First-principles data

monoclinic Ag4Cl3F2 (C2/c)
functional: r2SCAN
electrons per atom (filled shells, Ag 4d): 9.8
band centre from the Fermi level (filled shells, Ag 4d): -2.35 eV
electrons per atom (filled shells, Cl 3p): 5.5
band centre from the Fermi level (filled shells, Cl 3p): -3.04 eV
electrons per atom (filled shells, F 2p): 5.7
band centre from the Fermi level (filled shells, F 2p): -3.82 eV

YHf4Ru5 (P4/mmm)
functional: r2SCAN
colour CIELAB (L*): 76
colour CIELAB (a*): 2
colour CIELAB (b*): 7
colour CIELAB (C*): 8

NaCl-type PrO
functional: r2SCAN
nearest neighbours (Pr–O): 2.54 Å

monoclinic ordered Mn2Ga0.5Al2.5 (C2/m)
functional: r2SCAN
shear modulus: 67.6 GPa
Young's modulus: 163 GPa
Poisson ratio: 0.20
density: 4.66 g/cm³
hydrostatic bulk modulus: 91.5 GPa
universal anisotropy index: 0.23

orthorhombic calcium gold germanide (Ca2AuGe3) (Fmmm)
functional: r2SCAN
mean interband ε2 from 800 to 2500 nm: 21

tetragonal barium magnesium palladium antimonide (Ba2MgPd3Sb4) (P-4m2)
functional: HSE06
theoretical band gap: 0.00 eV

La6BiAs5 (C2/m)
functional: r2SCAN+rVV10
interband ε2 (3 eV): 9.6
interband ε2 (5 eV): 8.5

Hf6Ga2B (P-62m)
functional: r2SCAN
states at Fermi level with spin-orbit coupling: 0.73 per eV per atom

La2RhIrAs2O2 (P-4m2)
functional: r2SCAN
elastic constant (C11): 197 GPa
elastic constant (C12): 65.5 GPa
elastic constant (C13): 80.1 GPa
elastic constant (C33): 121 GPa
elastic constant (C44): 50.4 GPa
elastic constant (C66): 75.6 GPa

monoclinic lead gold fluoride (PbAuF5) (C2/c)
functional: HSE06
theoretical least direct gap: 2.72 eV
theoretical band gap with spin-orbit coupling: 2.83 eV
theoretical least direct gap with spin-orbit coupling: 2.83 eV

RbCON4H (P-1)
functional: r2SCAN
hole mass (at 22° from a): 12 m_e
hole mass (at 14° from c): 12 m_e
hole mass (at 15° from [11−1]): 22 m_e

monoclinic lithium manganese neptunium sulfide (Li2MnNpS4) (P2/m)
functional: r2SCAN
hole mass (along b): 0.52 m_e
hole mass (along c): 6.0 m_e

tetragonal ordered Sr0.2Ca0.8Pd (P4/mmm)
functional: r2SCAN
plasma frequency: 3.63 eV
rms Fermi velocity: 5.84 ×10⁵ m/s
resistivity times mean free path: 24.0 ×10⁻¹⁶ Ω m²
lowest plasma frequency: 3.35 eV
highest plasma frequency: 4.14 eV
resistivity times mean free path along best axis: 23.3 ×10⁻¹⁶ Ω m²

monoclinic calcium cerium protactinium nitride (Ca3Ce2PaN6) (C2/m)
functional: r2SCAN
site moments (Ce): 0.47 μB

Rb3Y3PuO8 (R-3m)
functional: HSE06
theoretical least direct gap: 3.53 eV

NaBaSeF (P4/nmm)
functional: r2SCAN+rVV10
distance to the next valence band: 0.00 eV

MnGa2S4 (C2/c)
functional: r2SCAN
largest spin moment within a sphere: 4.36 μB

triclinic barium nitride (BaN4) (P-1)
functional: r2SCAN
nearest neighbours (N–N): 1.13 Å
nearest neighbours (Ba–N): 2.74 Å

tetragonal tin vanadium oxide (SnVO4) (I4_1md)
functional: r2SCAN+U
shear modulus: 103 GPa
Young's modulus: 266 GPa
Poisson ratio: 0.30
density: 5.90 g/cm³
hydrostatic bulk modulus: 214 GPa
universal anisotropy index: 1.4

rhombohedral sodium scandium titanium telluride (Na3Sc3TiTe8) (R-3m)
functional: r2SCAN+rVV10
theoretical band gap: 0.25 eV

orthorhombic Sr-Rh-Zn compound Sr2RhZn3 (Pmm2)
functional: r2SCAN
colour CIELAB (L*): 82
colour CIELAB (a*): -1
colour CIELAB (b*): 2
colour CIELAB (C*): 2

Bi3InO6 (R-3)
functional: r2SCAN shifted to the HSE06 gap
refractive index at long wavelengths: 2.28
electronic permittivity: 5.19
refractive index at 589 nm: 2.38
birefringence at long wavelengths: 0.072
birefringence at 589 nm: 0.105
Abbe number: 15

LaIrGaN (P4/nmm)
functional: r2SCAN
bulk modulus: 141 GPa

tetragonal Pd-Ag-Au compound PdAg4Au5 (P4/mmm)
functional: r2SCAN
field gradient Vzz (Pd): 0.31 ×10²¹ V/m²
field gradient's asymmetry (Pd): 0.00
quadrupole coupling size (Pd): 4.99 MHz
highest NQR line (Pd): 1.50 MHz